| Formula | Case | Functional | Remark | Distance from the attacked La to the leaving O [Å] | Distance from the attacked La to the molecule's F [Å] | Distance from the molecule's F to the transferred H [Å] | Distance from the leaving O to the transferred H [Å] |
|---|---|---|---|---|---|---|---|
| vitreous La₂Hf₂O₇ | reaction La-O + HF → La-F + H-O of one molecule with one La-O bond, reacting La–O bond of 2.39 Å, one selected for a low-lying TS, attacked La 8-fold coordinated by O, leaving O with 1 Hf and 2 La neighbours at 100° and 115° to the bond, product state | r2SCAN+rVV10 | a learned potential made the glass; other bonds change too; the molecule falls apart with no barrier; the attacked bond doesn't fully break | 2.58 | 2.94 | 1.64 | 0.99 |